Calculated properties

LAK on r²SCAN geometries predicts that an O atom (bonded to 1 Ga and 2 Zn; 3.03 Å from the defect) at an O vacancy holding one H (charge -1; as H on metal; the missing O was bonded to 1 In and 2 Zn; nearest metals Zn at 1.2 Å, In at 1.9 Å, Zn at 2.1 Å, Ga at 3.1 Å and Zn at 3.7 Å) in low-density amorphous InGaZnO$_{4}$ (5.53 g/cm³) (remark: such values missed their lab check; a learned potential made the glass; metals trap two of the electrons, and in HSE06 such forms are almost never as stable as charge +1; includes a lasting rearrangement of the glass) has a C_Q(¹⁷O) of 4.41 MHz.